We ran DFT-r2SCAN on Pd14PtCu [Amm2] and found that its field gradient Vzz (Cu) is -0.28 ×10²¹ V/m², its field gradient's asymmetry (Cu) is 0.13, its quadrupole coupling size (Cu) is 1.47 MHz and its highest NQR line (Cu) is 0.739 MHz.

We ran r²SCAN+U+rVV10 on VF4 [Cmmm, No. 65] and found that its elastic constant (C11) is 23.8 GPa, its elastic constant (C12) is 16.8 GPa, its elastic constant (C13) is 9.9 GPa, its elastic constant (C22) is 19.6 GPa, its elastic constant (C23) is 15.5 GPa and its elastic constant (C33) is 207 GPa.

When SrCdP2O7 [P21/c] is calculated with DFT-r2SCAN, the mean electron effective mass is 0.59 electron masses.

When SrRuSi [P4/nmm, No. 129] is calculated with DFT-r2SCAN, the elastic constant (C11) is 144 GPa, the elastic constant (C12) is 39.0 GPa, the elastic constant (C13) is 11.0 GPa, the elastic constant (C33) is 18.7 GPa, the elastic constant (C44) is 16.9 GPa and the elastic constant (C66) is 68.4 GPa.

We ran DFT-r2SCAN on Ag2Zn2TeO6 [C2/m] and found that its bulk over shear modulus is 3.10, its longitudinal sound speed is 4.21 km/s, its transverse sound speed is 2.00 km/s, its mean sound speed is 2.25 km/s, its Debye temperature is 279 K and its minimum lattice thermal conductivity is 0.79 W/(m K).

We ran DFT-r2SCAN on CePdTl [P-62m, No. 189] and found that its density is 10.4 g/cm³.

When Na3Cd2Cl7 [Cmc2_1, No. 36] is calculated with DFT-r2SCAN, the field gradient Vzz (Cd) is -3.12 ×10²¹ V/m² and the field gradient's asymmetry (Cd) is 0.50.

We ran DFT-r2SCAN on Sc6Fe2Al [Immm, No. 71] and found that its plasma frequency is 1.56 eV, its rms Fermi velocity is 1.65 ×10⁵ m/s, its resistivity times mean free path is 36.5 ×10⁻¹⁶ Ω m², its lowest plasma frequency is 1.14 eV, its highest plasma frequency is 1.84 eV and its resistivity times mean free path along best axis is 26.7 ×10⁻¹⁶ Ω m².